[r²SCAN+U] ZnNiHfO4 [Imma]: m_e* (DOS) = 0.38 mₑ, effective density of states for electrons at T = 300 K = 6e+18 cm^-3, energy of the next same-spin conduction band above the lowest conduction band = 0.42 eV, effective mass (holes) = 2.2 mₑ, density of states effective mass of holes = 6.3 mₑ, effective density of states in the valence band at 300 K = 3.9e+20 cm^-3